Simulation summary

With HSE12+SOC, we obtain for Pd<sub>5</sub>InP (P4/mmm) (in the Ni<sub>5</sub>InP lattice) a calculated band gap of 0.00 eV.

Calculations on ordered Ga<sub>0.25</sub>Al<sub>0.75</sub>As (Pmm2) with HSE06 yield a volume of 22.9 Å³/atom.

Calculations on MgCu2GeSe4 (I-42m) with PET-OMat-S (machine-learned potential) yield a bulk modulus of 56 GPa.

Calculations on ordered Zr<sub>0.5</sub>Ti<sub>0.5</sub>NiGe<sub>2</sub> (P4mm) (under 5 GPa pressure) with r2SCAN (remark: without LO-TO splitting) yield a maximum zone-center phonon frequency (no LO-TO splitting) of 288 cm⁻¹.

With PET-OMat-S (machine-learned potential), we obtain for RbMg<sub>4</sub>P<sub>3</sub> (P4/mmm) a lowest Γ-point phonon frequency excluding acoustic modes (imaginary reported as negative) of 38.05 cm⁻¹.

With SevenNet-0 (machine-learned potential), we obtain for Cd<sub>3</sub>Ga<sub>3</sub>Sb<sub>3</sub>SeS<sub>2</sub> (Cm) a formation enthalpy of -0.38 eV per atom.

With MACE-MPA-0 (machine-learned potential), we obtain for YGeS (P4/nmm) a stiffness matrix element C44 of 39.58 GPa, a polycrystalline Poisson's ratio ν (Hill average) of 0.234, a longitudinal acoustic velocity (polycrystalline average) of 4.968 km/s, a speed of sound (shear waves, polycrystal) of 2.928 km/s and a Θ<sub>D</sub> (elastic) of 350.4 K.

With PET-MAD-S 1.6+D3(BJ) (machine-learned potential), we obtain for ordered Zn0.2Hg0.8S0.2Se0.2Te0.6 (Cm) (on the lattice of CdHg4SSeTe3) (remark: without LO-TO splitting) a maximum zone-center phonon frequency (no LO-TO splitting) of 226 cm⁻¹.

Calculations on Cu3Au-type VIr<sub>3</sub> with PBEsol+DMFT yield a largest screened d-shell local moment in the paramagnetic phase of 0.147 μ_B, a largest instantaneous d-shell magnetic moment of 1.819 μ_B and a mass enhancement m*/m of 1.095.

With r²SCAN+D3(BJ), we obtain for LaAuS<sub>2</sub>O (P2<sub>1</sub>) (remark: doubtful: it includes the strain energy of another functional's geometry) a formation enthalpy of -1.52 eV per atom.

With PBEsol, we obtain for MgZr<sub>2</sub>Rh<sub>3</sub> (P4/mmm) a basal-plane resistivity scaling figure of merit (ρ<sub>0λ</sub>) of 10.71 10⁻¹⁶ Ω m², a c-axis resistivity scaling figure of merit (ρ<sub>0λ</sub>) of 28.43 10⁻¹⁶ Ω m² and a polycrystalline Poisson's ratio ν (Hill average) of 0.357.

With GAM, we obtain for ordered Ga<sub>2</sub>Si<sub>0.5</sub>Ge<sub>0.5</sub>S (I-4) (remark: doubtful) a reciprocal of the direction-averaged inverse hole effective mass of 0.219 m_0.

With r2SCAN, we obtain for Nb<sub>5</sub>Cr (P4/mmm) a mass per unit volume of 8.450 g/cm3, a mean nearest-neighbour distance of 2.771 Å, a length of lattice vector a of 3.214 Å, a cell parameter along the c axis of 9.825 Å and a mean radius of the first coordination shell around the niobium site of 2.971 Å.

With HSE06, we obtain for K<sub>2</sub>MnCl<sub>4</sub>Br<sub>2</sub> (I4/mmm) (-1.2% isotropic strain within the (001) plane) a lowest Γ-point phonon frequency excluding acoustic modes (imaginary reported as negative) of -32.91 cm⁻¹.

Calculations on Nb<sub>2</sub>Os<sub>3</sub>Sn<sub>2</sub> (R3m) with r2SCAN yield a formation enthalpy of -0.16 eV per atom.

Calculations on BaIrNiGa (R3m) with PBEsol (remark: without LO-TO splitting) yield a maximum zone-center phonon frequency (no LO-TO splitting) of 234 cm⁻¹.